Calculated properties

TaNb3As2P2 [Cm] / PW91 (remark: doubtful: it includes the strain energy of another functional's geometry) / formation energy -0.81 eV atom⁻¹
Ta3SnS6 [P63/mcm, hexagonal] / PW91 (remark: doubtful: it includes the strain energy of another functional's geometry) / formation energy -1.06 eV atom⁻¹
HfPb4Ge5 [I-4, tetragonal] / LAK / formation energy 0.27 eV atom⁻¹
Sn2CGe [P3m1] / LAK / formation energy 0.68 eV atom⁻¹
ZrNb2N3 [C2/m] / WC (remark: doubtful: it includes the strain energy of another functional's geometry) / formation energy -1.44 eV atom⁻¹
NaCuPdH4 [I-4m2, tetragonal] / DFT-LDA (remark: doubtful: it includes the strain energy of another functional's geometry) / formation energy -0.04 eV atom⁻¹
TaVN2 [Pmm2, orthorhombic] / DFT (r2SCAN) (remark: doubtful: it includes the strain energy of another functional's geometry) / formation energy -1.31 eV atom⁻¹
YGa2N3 [P-3m1, trigonal] / PET-MAD-S 1.6 (machine-learned potential) / formation energy -0.69 eV atom⁻¹